Calculations on In adatom on free-standing 1H-phase MoS2 monolayer under 6% biaxial tension with a top-face and a bottom-face S vacancy placed as close as possible (at the site where it adsorbs) with r²SCAN+rVV10 (remark: this method missed its lab check) yield an absolute out-of-plane displacement from the sheet mid-plane of 1.57 Å.